First-principles data

Formula	Case	Theory	Remark	ΔE_removal at the most favorable site found, with any ligands drawn from the surface [eV]
mixed H/F-terminated Si(111), made from the one-H-per-top-Si-atom surface by replacing 2.6 H per nm² with F	removal of one surface atom as SiF2(g), surface unit cell of 1.15 nm²	HSE06//r²SCAN+rVV10	not checked against measurements; an upper bound	5.80